When BiLi<sub>2</sub>Rb (space group #59) is calculated with PBEsol+SOC, the Voigt–Reuss–Hill shear modulus is 9.47 GPa, the E<sub>VRH</sub> is 23.42 GPa, the Hill-averaged Poisson ratio is 0.237, the aggregate compressional wave velocity V<sub>P</sub> is 2.559 km/s, the polycrystalline shear wave velocity is 1.503 km/s and the Debye temperature from elastic constants is 158.7 K.

We ran PBEsol on GaGeInTe<sub>3</sub> (space group #107) (+2% biaxial strain in the (100) plane) (remark: without LO-TO splitting) and found that its highest optical phonon frequency at Γ is 143 cm^-1.

When Rh<sub>2</sub>ScSi<sub>2</sub> (space group #139) is calculated with SCAN, the V/N is 15 Å3/atom.

When BiCo<sub>4</sub>Mn<sub>4</sub>Sb<sub>3</sub> (space group #215) is calculated with r²SCAN (remark: doubtful), the bulk modulus is 96 GPa.

When LaNO<sub>2</sub>Sc<sub>2</sub> (space group #164) is calculated with r²SCAN, the lowest zone-centre optic mode frequency (negative when imaginary) is 125.1 cm^-1.

We ran PET-OMat-S (machine-learned potential) on As<sub>2</sub>CuHfSr (space group #119) and found that its Voigt–Reuss–Hill shear modulus is 23.43 GPa, its E<sub>VRH</sub> is 61.94 GPa, its c<sub>11</sub> is 103.0 GPa, its c<sub>12</sub> is 47.30 GPa, its c<sub>13</sub> is 35.18 GPa and its c<sub>33</sub> is 84.67 GPa.

We ran PET-OMAD-S (machine-learned potential) on InGa4N5 (space group I-4) and found that its formation energy from the elements is -0.5 eV per atom.

We ran r²SCAN on BiInO<sub>6</sub>Sr<sub>2</sub> (space group #12) and found that its mass per unit volume is 6.937 g/cm3, its average distance from each atom to its closest neighbor is 2.181 angstrom, its cell length a is 10.13 angstrom, its b-axis lattice constant is 5.848 angstrom, its lattice constant c is 5.904 angstrom and its lattice angle β of the conventional cell is 125.4 deg.

When CaZn3Ga (space group I4mm) is calculated with PET-OMat-S (machine-learned potential), the bulk modulus is 56 GPa.

When BeGeMgTe<sub>4</sub> (space group #82) is calculated with r²SCAN, the V/N is 31 Å3/atom.

We ran PBEsol on Al<sub>2</sub>NP (space group #115) and found that its static dielectric constant ε<sub>0</sub> is 12.

When YZrAl (space group P4/nmm) is calculated with WC, the electronic DOS in a window of about ±0.2 eV centered on the Fermi energy is 1.112 states/eV per atom.

When As<sub>3</sub>O<sub>6</sub>TlZn (space group #146) is calculated with HSE03, the theoretical direct band gap is 3.953 eV, the Voigt–Reuss–Hill shear modulus is 4.85 GPa, the E<sub>VRH</sub> is 13.43 GPa, the c<sub>11</sub> is 26.02 GPa, the c<sub>12</sub> is 10.17 GPa and the c<sub>13</sub> is 15.88 GPa.

We ran LDA on In2GaAlSe4 (space group C2) (+1.5% biaxial strain in the (001) plane) and found that its E<sub>strained</sub> − E<sub>unstrained</sub> is 1.936 meV/atom and its average of the two in-plane principal stresses (tension taken as positive) is 0.771 GPa.

When AuCuGe<sub>2</sub>La (space group #119) is calculated with WC, the V/N is 19 Å3/atom.

When ordered AlAs<sub>0.5</sub>Sb<sub>0.5</sub> (space group #156) (at 0.5 GPa) is calculated with r²SCAN, the volumetric change is -0.773 %.

When Al<sub>4</sub>Ba<sub>2</sub>GaIn<sub>3</sub>Sr<sub>2</sub> (space group #107) is calculated with HSE06, the electronic DOS in a window of about ±0.4 eV centered on the Fermi energy is 0.235 states/eV per atom and the BaSrGa<sub>2</sub>Al<sub>2</sub>–BaSrIn<sub>2</sub>Al<sub>2</sub> mixing energy (P4mm endmembers as reference) is 7.347 meV/atom.

When AlLi<sub>2</sub>Se<sub>4</sub>Tl (space group #82) is calculated with PET-OMAD-S (machine-learned potential) (remark: without LO-TO splitting), the highest optical phonon frequency at Γ is 372 cm^-1.

When Ba<sub>2</sub>CuO<sub>3</sub> (space group #71) (+1% uniaxial strain along [001]) is calculated with r²SCAN+rVV10, the electronic DOS in a window of about ±0.2 eV centered on the Fermi energy is 0.114 states/eV per atom, the E<sub>strained</sub> − E<sub>unstrained</sub> is 0.679 meV/atom and the uniaxial stress (tension positive) is 1.292 GPa.

When Ga7PAs4Sb2 (space group R3m) is calculated with r²SCAN, the V/N is 24 Å3/atom.

When ordered Ti<sub>0.5</sub>Hf<sub>0.5</sub>Cr<sub>2</sub> (space group #216) is calculated with HSE06, the Hill-averaged Poisson ratio is 0.351, the aggregate compressional wave velocity V<sub>P</sub> is 6.030 km/s, the polycrystalline shear wave velocity is 2.886 km/s and the Debye temperature from elastic constants is 403.5 K.

When HgS<sub>2</sub>Se<sub>2</sub>Zn<sub>3</sub> (space group #156) is calculated with PBEsol, the m<sub>e</sub>* is 0.08 m_e.

We ran r²SCAN+D3(BJ) on InSbSn (space group #186) (-1.2% uniaxial strain along [0001]) (remark: doubtful) and found that its electronic DOS in a window of about ±0.2 eV centered on the Fermi energy is 0.371 states/eV per atom.

When CeScSi (space group #139) (-3% biaxial strain in the (001) plane) is calculated with SevenNet-0 (machine-learned potential), the E<sub>strained</sub> − E<sub>unstrained</sub> is 14.54 meV/atom and the average of the two in-plane principal stresses (tension taken as positive) is -3.327 GPa.

We ran PBEsol on Cu<sub>8</sub>NiPt (space group #83) (+0.8% biaxial strain in the (001) plane) and found that its lowest zone-centre optic mode frequency (negative when imaginary) is 113.7 cm^-1.

When HfTiAu2 (space group P4mm) is calculated with r²SCAN, the electronic DOS in a window of about ±0.2 eV centered on the Fermi energy is 0.489 states/eV per atom, the average Fermi velocity is 4.609 10⁵ m/s, the direction-averaged Drude plasma frequency is 4.114 eV, the ħω_p,ab is 4.438 eV, the c-axis Drude plasma frequency is 3.373 eV and the direction-averaged ρλ is 14.68 10⁻¹⁶ Ω m².

When ordered Ba<sub>0.8</sub>Ca<sub>0.2</sub>Se (space group #139) is calculated with LMBJ, the hole eff. mass (directional harmonic avg.) is 0.688 m_e.

We ran LDA on AgAl (space group I41/amd) (on the lattice of AgIn) and found that its electronic DOS in a window of about ±0.2 eV centered on the Fermi energy is 0.388 states/eV per atom.

When chalcopyrite MgSnAs2 (space group I-42d) is calculated with PBEsol (remark: without LO-TO splitting), the highest optical phonon frequency at Γ is 284 cm^-1.

When Mg<sub>2</sub>ScY<sub>3</sub> (space group #123) is calculated with MACE-MPA-0 (machine-learned potential), the lowest zone-centre optic mode frequency (negative when imaginary) is 69.04 cm^-1.

When TiMo2Si2C5 (space group R3m) (+1% biaxial strain in the (0001) plane) is calculated with PET-OMAD-S (machine-learned potential), the lowest zone-centre optic mode frequency (negative when imaginary) is 39.24 cm^-1.

When LaAl2SiSn (space group P3m1) is calculated with HSE06, the formation energy from the elements is -0.4 eV per atom.